First-principles data

According to r²SCAN+rVV10, a gain peak (mostly the O-H stretch of hydrogen-bonded OH bonded to Si; the higher in wavenumber of 2 such) in the infrared difference spectrum (after less before, reacting groups only, field normal to the surface, 20 cm-1 line width) of the step O-H* + SiMe3(OMe) → O-SiMe2(OMe)* + CH4 on amorphous SiO2 with 4.1 OH/nm² (lateral cell size 1.5 nm²) (remark: not checked against measurements; one small patch, and a learned potential made the glass; the product may have lower forms) has a gain in integrated IR intensity per cell, taken as that of one line of matching height of 12 km/mol.
At the r²SCAN+rVV10 level, a gain peak (mostly the bend of CH bonded to two C and Ru) in the infrared difference spectrum (after less before, reacting groups only, field normal to the surface, 20 cm-1 line width) of the step Si-H* + Ru(EtCp)(dmpd) → Si-Ru(EtCp)* + Hdmpd (dmpd = 2,4-dimethylpentadienyl) on H/Si(100)-(2×1) at 1 ML coverage (one H on each dimerized Si) (lateral cell size 1.2 nm²) (remark: not checked against measurements; the product may have lower forms) shows a gain in integrated IR intensity per cell, taken as that of one line of matching height of 5.3 km/mol.